First-principles data

Task: estimate the r2SCAN meta-GGA result for M'-type lutetium tantalate.
Answer: minimum distance from Ta to any other atom 1.874 Å